DFT results

single Rh adatom on a free-standing h-BN monolayer containing a single B vacancy
functional: HSE06+rVV10 on r2SCAN+rVV10 geometries
remark: the same calculation in r2SCAN+rVV10 missed its lab check
adsorption energy at the most stable site, relative to the isolated atom (positive = bound): 8.48 eV
transition-state energy for penetration relative to the free atom: -5.79 eV
relative energy of the deepest site (zero: adatom on pristine sheet): -7.53 eV
energy at the through-sheet saddle point with respect to an adatom on the defect-free sheet: -4.84 eV